Calculated properties

According to rev-vdW-DF2, solid C8H18Cl4Si2 (SMILES CC(C)(C)[Si](Cl)(Cl)[Si](Cl)(Cl)C(C)(C)C) (P-1 molecular crystal with 1 formula unit in the primitive unit cell) has a mean distance between bonded silicon and chlorine atoms of 2.084 Å, a mean distance between bonded silicon and carbon atoms of 1.899 Å, a mean Si-Si bond length of 2.371 Å, a minimum intermolecular H–H distance of 2.33 Å, a shortest intermolecular Cl···H distance of 2.98 Å and a shortest intermolecular Cl···C distance of 3.58 Å.
At the rev-vdW-DF2 level, solid Si6Cl12 (SMILES Cl[Si]1(Cl)[Si](Cl)(Cl)[Si](Cl)(Cl)[Si](Cl)(Cl)[Si](Cl)(Cl)[Si]1(Cl)Cl) (molecular crystal, sp. gr. C2/c, Z(primitive) = 2) shows a mean distance between bonded silicon and chlorine atoms of 2.061 Å, a mean Si-Si bond length of 2.363 Å, a minimum intermolecular Cl–Cl distance of 3.47 Å and a shortest intermolecular Cl···Si distance of 4.32 Å.
According to rev-vdW-DF2, solid C2H8ClNOSi (SMILES C[N+]1(C)O[SiH2-]1Cl) (molecular crystal, sp. gr. P-1, Z(primitive) = 2) has a mean distance between bonded silicon and chlorine atoms of 2.139 Å, a mean distance between bonded silicon and oxygen atoms of 1.697 Å, a mean distance between bonded silicon and nitrogen atoms of 2.025 Å, a shortest intermolecular Cl···Si distance of 3.71 Å, a shortest intermolecular Si···H distance of 3.13 Å and a shortest intermolecular Cl···H distance of 2.77 Å.
According to rev-vdW-DF2, solid Si3O3Cl6 (SMILES Cl[Si]1(Cl)O[Si](Cl)(Cl)O[Si](Cl)(Cl)O1) (molecular crystal, sp. gr. P-1, Z(primitive) = 2) has a mean distance between bonded silicon and chlorine atoms of 2.025 Å, a mean distance between bonded silicon and oxygen atoms of 1.641 Å, a minimum intermolecular Cl–Cl distance of 3.51 Å, a shortest intermolecular Si···O distance of 3.73 Å and a shortest intermolecular Cl···Si distance of 4.14 Å.